Computed values

r2SCAN meta-GGA gives HfMnAu6 (C2/m) a mean distance from the Hf site to its 12 nearest neighbours of 2.920 Å.